First-principles data

compound & symmetry & functional & result \\
\hline
tetragonal YSc₂Pd₂ & P4/mbm, #127 & DFT (r2SCAN) & EFG tensor eigenvalue V_zz for Y 4.20 ×10²¹ V/m²; asymmetry parameter η of the Y EFG tensor 0.00; EFG tensor eigenvalue V_zz for Sc 3.04 ×10²¹ V/m²; asymmetry parameter η of the Sc EFG tensor 0.70; magnitude of the Sc quadrupole coupling constant 16.2 MHz; highest NQR transition frequency for Sc 3.29 MHz \\
hexagonal BaMgGa₄ & P6/mmm, #191 & DFT (r2SCAN) & EFG tensor eigenvalue V_zz for Ba -3.53 ×10²¹ V/m²; asymmetry parameter η of the Ba EFG tensor 0.00; magnitude of the Ba quadrupole coupling constant 20.2 MHz; highest NQR transition frequency for Ba 10.1 MHz; EFG tensor eigenvalue V_zz for Mg 0.16 ×10²¹ V/m²; asymmetry parameter η of the Mg EFG tensor 0.00 \\